intermetallic Al3Sc (Pm-3m) (L12 structure, in tension along [110], other stresses relaxed) was studied in DFT (r2SCAN), where its distance between the Al-Sc neighbours that the load stretches most (at 12.5% tensile strain) equals 3.248 Å, its distance between the Al-Sc neighbours that the load stretches most (at 15% tensile strain) equals 3.320 Å, its distance between the Al-Sc neighbours that the load stretches most (at 17.5% tensile strain) equals 3.392 Å, its distance between the Al-Sc neighbours that the load stretches most (at 20% tensile strain) equals 3.464 Å and its distance between the Al-Sc neighbours that the load stretches most (at 22.5% tensile strain) equals 3.537 Å.